| Compound | Symmetry | Theory | Optical absorption edge at 1 μm⁻¹ (direct transitions only) [eV] | Calculated energy difference ΔE (absorption onset minus band gap) [eV] | Optical absorption edge at 10 μm⁻¹ (direct transitions only) [eV] | Linear absorption coefficient (direct transitions, 589 nm) [per μm] | Theoretical maximum power conversion efficiency of a 0.5 μm thick solar cell from direct absorption [%] |
|---|---|---|---|---|---|---|---|
| NaCo₂(SO₃)₂(OH)·H₂O | P1̄, No. 2 | r²SCAN+U+rVV10 shifted to the HSE06 gap | 4.79 | 0.30 | 6.51 | 0.00 | 0.0 |
| BaCl<sub>2</sub>O<sub>6</sub> | Fdd2, #43 | r²SCAN shifted to the HSE06 gap | 7.24 | 0.11 | 7.28 | 0.00 | 0.0 |